DFT results

compound  space group  case  method  result
MoPt2-type VPt2  Immm  -2.25% biaxial strain in the (010) plane, other dimensions held  SG4  density of states within about 0.2 eV of the Fermi level 0.623 states/eV per atom; mean Fermi velocity 5.103 10⁵ m/s; energy relative to the unstrained cell 30.21 meV/atom; mean in-plane stress, positive in tension -15.84 GPa
ZrTiHfN3  Imm2  -  DFT-r2SCAN  density of states within about 0.2 eV of the Fermi level 0.386 states/eV per atom; Drude plasma energy (mean over directions) 7.281 eV; resistivity times mean free path, ρλ (mean over directions) 7.467 10⁻¹⁶ Ω m²
B2BaRh3  P6/mmm  ε_biax = +2% in the (0001) plane, all other strains zero  DFT-r2SCAN  density of states within about 0.2 eV of the Fermi level 0.281 states/eV per atom; energy relative to the unstrained cell 14.72 meV/atom; mean in-plane stress, positive in tension 8.062 GPa
AgAu3  P-6m2  -  r2SCAN+rVV10  density of states within about 0.2 eV of the Fermi level 0.274 states/eV per atom; mean Fermi velocity 13.27 10⁵ m/s
La4O  Pm-3m  -2.4% isotropic strain within the (110) plane  TM  density of states within about 0.2 eV of the Fermi level 1.061 states/eV per atom; energy relative to the unstrained cell 11.97 meV/atom; mean in-plane stress, positive in tension -2.749 GPa
CoSiSn  P21/m  -  DFT-PBEsol  density of states within about 0.2 eV of the Fermi level 0.366 states/eV per atom; shear modulus (Hill average) 46.73 GPa; Young's modulus (Hill average) 124.6 GPa; Poisson's ratio (Hill average) 0.333; longitudinal speed of sound in a polycrystal 5.038 km/s; transverse speed of sound in a polycrystal 2.521 km/s
Hf2GaN  P63/mmc  -  DFT-PBEsol  density of states within about 0.2 eV of the Fermi level 0.287 states/eV per atom; shear modulus (Hill average) 107.3 GPa; Young's modulus (Hill average) 266.3 GPa; elastic constant C11 309.4 GPa; elastic constant C12 94.35 GPa; elastic constant C13 114.7 GPa
InNb6Sn  Pm-3  +1% axial strain in the [001] direction  DFT-PBEsol  density of states within about 0.2 eV of the Fermi level 1.473 states/eV per atom; energy relative to the unstrained cell 0.920 meV/atom; uniaxial stress, positive in tension 1.519 GPa
Heusler Pd2SnY  -  10 GPa  DFT-r2SCAN  density of states within about 0.2 eV of the Fermi level 0.462 states/eV per atom; mean Fermi velocity 5.319 10⁵ m/s; Drude plasma energy (mean over directions) 4.501 eV; resistivity times mean free path, ρλ (mean over directions) 14.32 10⁻¹⁶ Ω m²
CuMg4Rh  P4/mmm  -  r2SCAN+SOC  density of states within about 0.2 eV of the Fermi level 0.270 states/eV per atom
YScCTe  P-6m2  -  DFT (LDA)  density of states within about 0.2 eV of the Fermi level 0.279 states/eV per atom
Mo5Nb3  Cmmm  -  GAM  density of states within about 0.2 eV of the Fermi level 0.529 states/eV per atom